{"compound": "ZrPt2Ba3O9 (10-10) surface", "space_group": "P63/mmc", "system": "on: cation", "method": "r2SCAN", "remark": "with the H2O and NH3 split", "adsorption energy difference (H2O minus NH3) at a metal or metalloid cation site [eV]": -0.15}
{"compound": "VSbO5 (31-1) surface", "space_group": "Cc", "method": "r²SCAN+U", "remark": "with the H2O and NH3 split", "adsorption energy difference (H2O minus NH3) at a metal or metalloid cation site [eV]": -0.31}